First-principles data

* CsRbPdS2 (Imm2): HSE theoretical E_gap 2.21 eV
* trigonal NaLiSnF6 (P-31c): r²SCAN theoretical E_gap 6.44 eV
* cubic Cs2LiBiF6 (Fm-3m): HSE theoretical E_gap 6.27 eV
* hexagonal K6MnTe4 (P63mc): HSE theoretical E_gap 2.55 eV
* monoclinic PbMoP2O8 (C2/c): HSE theoretical E_gap 1.87 eV
* triclinic Mn2FeGaO6 (P1): HSE theoretical E_gap 1.78 eV
* trigonal Cs3AcSb2O8 (P-3m1): HSE theoretical E_gap 4.57 eV
* KTmCl4 (C2/c): HSE (remark: 4f levels left out) theoretical E_gap 6.49 eV
* trigonal RaCoIO6 (P312): HSE theoretical E_gap 3.96 eV
* rhombohedral Nb2Fe3Ge (R-3m): HSE theoretical E_gap 0.00 eV
* K2NiF4-type rubidium tetrafluorozincate: HSE theoretical E_gap 6.80 eV
* triclinic C13H22B2N2Zn (P-1): HSE theoretical E_gap 5.04 eV
* Sr4CaYCu4Co2O14 (C2/m): HSE theoretical E_gap 0.00 eV
* trigonal NaTlAu2Te2 (P-3m1): HSE theoretical E_gap 0.00 eV
* monoclinic Ca2Bi2O2S3 (C2/m): HSE theoretical E_gap 2.32 eV
* Cs2Cu3AcF12 (R-3m): HSE theoretical E_gap 0.00 eV
* Mg4Se3S (R3m): GW (G0W0@r²SCAN) theoretical E_gap 4.69 eV
* monoclinic Y4Pd5Pt (C2/m): r²SCAN theoretical E_gap 0.00 eV
* monoclinic cesium hydrogen sulfate: HSE theoretical E_gap 7.45 eV
* orthorhombic BaPbSe2 (Pmm2): HSE theoretical E_gap 1.60 eV
* rhombohedral NaPuTeSe (R3m): HSE theoretical E_gap 1.60 eV
* monoclinic Sc3Co2Si4 (C2/m): r²SCAN theoretical E_gap 0.00 eV
* orthorhombic LuCoGe2 (Cmcm): r²SCAN theoretical E_gap 0.00 eV
* monoclinic SrPb(CN2)Cl2 (Cm): HSE theoretical E_gap 4.02 eV